DFT results

Si(100)-(2×1), with one H on each dimer atom, etch step (*Si)Si(OH)3 + HF(g) → *SiH + SiF(OH)3(g) (HF breaking the last Si-Si back bond; once the site has reacted with 2 H2O), 1.18 nm² cell by transition-state theory on r2SCAN+rVV10 (remark: this method missed its lab check on barriers) -> log10 of the gas-surface reaction rate per open site in s⁻¹ at 1 Torr and 25 °C, gas phase as the initial state -12.3, log10 of the gas-surface reaction rate per open site in s⁻¹ at 1 Torr and 250 °C, gas phase as the initial state -5.9, log10 of the gas-surface reaction rate per open site in s⁻¹ at 1 Torr and 600 °C, gas phase as the initial state -2.3, log10(k/s⁻¹) from the adsorbed state at 25 °C -9.8, log10(k/s⁻¹) from the adsorbed state at 250 °C -0.2, log10(k/s⁻¹) from the adsorbed state at 600 °C 5.0